Calculated properties

MoSi2-type Hf2Cu by revTPSS -> formation enthalpy -0.15 eV/atom